DFT results

[HISS] Co2AgSn4 (R-3m), (0001) surface, 9.0 Å film (remark: doubtful: it includes the strain energy of another functional's geometry): E_surf = 1.12 J m⁻²
[HSE06] InAl3P2Sb2 (11-20) surface (P3m1, #156), slab thickness = 4.2 Å: E_surf = 0.49 J m⁻²
[vdW-DF] VMnCoSi (110) surface (F-43m, #216), slab thickness = 7.9 Å (remark: doubtful: it includes the strain energy of another functional's geometry): E_surf = 2.04 J m⁻²
[LDA] SrPdP (I41md), (100) surface, 10.5 Å film (remark: doubtful: it includes the strain energy of another functional's geometry): E_surf = 1.31 J m⁻²
[PET-MAD-S 1.6 (machine-learned potential)] Pd6Au3In2Sb (001) surface (Immm, #71), slab thickness = 12.9 Å: E_surf = 1.23 J m⁻²
[LDA] MgZr2Mo (110) surface (P4/mmm, #123), slab thickness = 7.2 Å (remark: doubtful: it includes the strain energy of another functional's geometry): E_surf = 1.80 J m⁻²
[mBEEF] La6In2Al (10-10) surface (P-62m, #189), slab thickness = 21.9 Å (remark: doubtful: it includes the strain energy of another functional's geometry): E_surf = 0.79 J m⁻²
[HSE06] Pt2NiAgAl6 (11-20) surface (P3m1, #156), slab thickness = 4.2 Å (remark: doubtful: it includes the strain energy of another functional's geometry): E_surf = 1.42 J m⁻²
[LDA] MoGe2 (0001) surface (P6222, #180), slab thickness = 13.5 Å (remark: doubtful: it includes the strain energy of another functional's geometry): E_surf = 1.67 J m⁻²
[LDA] CsNaMgO2 (110) surface (C2/c, #15), slab thickness = 10.0 Å (remark: doubtful: it includes the strain energy of another functional's geometry): E_surf = 0.55 J m⁻²
[r2SCAN] Ni7GaP2 (100) surface (I4/mmm, #139), slab thickness = 7.2 Å: E_surf = 1.85 J m⁻²
[LDA] LaAlGe2 (001) surface (Cmcm, #63), slab thickness = 4.7 Å (remark: doubtful: it includes the strain energy of another functional's geometry): E_surf = 0.71 J m⁻²
[r2SCAN+SOC] W2RuPt (100) surface (I4/mmm, #139), slab thickness = 7.8 Å: E_surf = 3.44 J m⁻²
[LDA] ZrTi2Mn (110) surface (P4/mmm, #123), slab thickness = 4.2 Å (remark: doubtful: it includes the strain energy of another functional's geometry): E_surf = 1.98 J m⁻²
[MACE-MPA-0 (machine-learned potential)] AuCu2Zn (100) surface (I-4m2, #119), slab thickness = 5.6 Å: E_surf = 1.13 J m⁻²
[PET-OMat-S (machine-learned potential)] LaRh2NiGa4 (10-10) surface (R-3m, #166), slab thickness = 6.0 Å: E_surf = 1.32 J m⁻²
[PET-OMAD-S (machine-learned potential)] Y3PBi2 (10-10) surface (P-3m1, #164), slab thickness = 14.6 Å: E_surf = 1.18 J m⁻²
[vdW-DF3-opt1] CoPS (P21/c), (100) surface, 10.7 Å film (remark: doubtful: it includes the strain energy of another functional's geometry): E_surf = 0.99 J m⁻²
[AM05] La5FeAg2 (Pbam), (010) surface, 6.1 Å film (remark: doubtful: it includes the strain energy of another functional's geometry): E_surf = 0.89 J m⁻²
[PBEsol] RbAlS2 (Ama2), (110) surface, 10.5 Å film: E_surf = 0.57 J m⁻²
[r2SCAN+SOC] Y2Se2Te (010) surface (Immm, #71), slab thickness = 8.4 Å: E_surf = 0.41 J m⁻²
[MACE-MPA-0 (machine-learned potential)] TaNbWSi6 (100) surface (Fmm2, #42), slab thickness = 4.6 Å: E_surf = 1.70 J m⁻²
[r2SCAN] ordered PdGe0.5Si0.5 (110) surface (P4mm, #99), slab thickness = 9.6 Å: E_surf = 0.74 J m⁻²
[SevenNet-l3i5 (machine-learned potential)] LaSc2NO2 (11-20) surface (P-3m1, #164), slab thickness = 4.8 Å: E_surf = 1.19 J m⁻²